DFT results

According to r²SCAN+rVV10, At1 Br1 F2 Ra2 (P4mm) has an average electron effective mass of 0.27 m0.
At the r²SCAN level, As4 Cd1 Ga4 S1 (R3m) shows an average electron effective mass of 0.07 m0.
At the r²SCAN+rVV10 level, C4H7CuNO5 (P2_1/c) shows an average electron effective mass of 7.30 m0.
At the r²SCAN+U level, sodium cerium molybdate (I-4) shows an average electron effective mass of 4.00 m0.
At the r²SCAN level, Cr1 Li4 O12 Po2 Sb1 (P1) shows an average electron effective mass of 6.50 m0.
According to r²SCAN, Ca1 Ga2 Ge1 O6 (C2/c) has an average electron effective mass of 0.39 m0.
At the r²SCAN+rVV10 level, ordered Rb0.5K0.5MgAs (P4mm) shows an average electron effective mass of 0.18 m0.
According to r²SCAN+U, Ag5CoF8 (I-4) has an average electron effective mass of 13.00 m0.
According to r²SCAN+U, Cu3 F10 Fr2 Ni1 (P-1) has an average electron effective mass of 5.80 m0.
According to r²SCAN, La6 Mn1 S14 Sn2 (P3) has an average electron effective mass of 3.40 m0.
At the r²SCAN level, bismuth metasilicate (Pnma) shows an average electron effective mass of 1.20 m0.
According to r²SCAN+rVV10, As2 In2 Sr1 (P2/m) has an average electron effective mass of 0.14 m0.
According to r²SCAN+U, Mo1 O6 Sn2 (P321) has an average electron effective mass of 0.37 m0.
According to r²SCAN+rVV10, molybdenum ditelluride (P-6m2) has an average electron effective mass of 0.71 m0.
At the r²SCAN level, ordered Ba1.5Ca0.5Ge (Ibam) shows an average electron effective mass of 0.21 m0.
According to r²SCAN+rVV10, ordered BaTe0.5S0.5 (R-3m) has an average electron effective mass of 0.42 m0.